Simulation summary

[RS-DDH] chalcopyrite CuBSe₂, ε_[110] = +3%, uniaxial: computed energy band gap = 2.15 eV
[WC] MgPbSn₄Se₆ [P2/m] (remark: doubtful: it includes the strain energy of another functional's geometry): E_f = -0.57 eV atom⁻¹
[Stillinger-Weber (force field)] CdZn₄S₃Te₂ [R3m]: V/N = 24.2 Å^3/atom
[PBEsol] Ba2MgCd3Ge4 [C222], +1% biaxial strain in the (001) plane: strain energy Es = 1.438 meV per atom, ⟨σ∥⟩ (tension positive) = 0.840 GPa